Computed values

ωB97M-V//r2SCAN+rVV10 gives the reaction Hf(NMe2)4 → HfC8H24N4(H)* (in which the surface's O-H bond parts, with what it took from the surface in brackets; Hf(NMe2)4 = tetrakis(dimethylamido)hafnium) at a full inhibitor layer of (3-aminopropyl)triethoxysilane (bound by APTES + H* → SiC7H18NO2* + C2H6O; 1.7 per nm²) on amorphous HfO2 with 6.7 OH per nm² (1.19 nm² cell) (remark: not checked against measurements; one patch of a glass that a learned potential made) an energy of the adsorbed products relative to the separated reactants of -0.80 eV.